Compound; Symmetry; System; Functional; Remark; Ionisation energy [eV]
Bi3SbSe3Te3; Pm, no. 6; two-dimensional crystal, thickness of 2 layers; PBE+D3; doubtful; 5.48
polar orthorhombic hafnium oxide; Pca21, no. 29; (1 0 0)-oriented surface, d_slab = 10.5 Å; PW91; -; 6.98